{"formula": "tetragonal IrZn15Sn16Sb32", "sg": "P-4", "xc": "HSEsol", "formation enthalpy [eV per atom]": -0.07}
{"formula": "orthorhombic InSiAs", "sg": "Imm2", "xc": "DD-RSH-CAM with spin-orbit coupling", "calculated DD-RSH-CAM minimum direct gap minus fundamental gap [eV]": 0.14}